Simulation summary

Task: estimate the PET-OMat-S+D3(BJ) (machine-learned potential) result for CdZn2Te3 in P3m1.
Answer: formation energy -0.36 eV/atom

Task: estimate the MACE-MPA-0 (machine-learned potential) result for LaScTaNbO8 in C2, no. 5.
Answer: formation energy -3.24 eV/atom